Simulation summary

With r²SCAN, we obtain for Al1 Cu1 [#146] a formation energy per atom of -0.18 eV/atom. When Al1 Cu1 (C2/m) is measured, the formation enthalpy is -0.212 eV/atom (298 K). With PBE, we obtain for lutetium(III) sulfide [#70] a formation energy per atom of -2.03 eV/atom. Calculations on Br1 Cl2 Cr1 Cs1 [#140] with r2SCAN+U+rVV10 fit to orders yield a spin-wave bandwidth (total-energy mapping method) of 86 meV, a paramagnetic Curie temperature θp by total-energy mapping of magnetic orders of 323 K and a Dsw (energy-mapping method) of 166 meV Å². With r2SCAN+D4, we obtain for antimony oxysulfide [#59] a net magnetization of 0.00 μB per atom. Calculations on Fe4 N5 Zr1 [#82] with r²SCAN yield a formation energy per atom of -0.45 eV/atom. Calculations on Ca1 F5 U1 [#123] with r²SCAN yield a ρ of 7.03 g/cc and a cohesive energy of 5.77 eV/atom. With HSE06, we obtain for NaLi(BH4)2 [P3m1] a volume of 8.7 Å³/atom. Calculations on I1 In1 Li2 O6 [#146] with PBE yield a formation energy per atom of -1.17 eV/atom.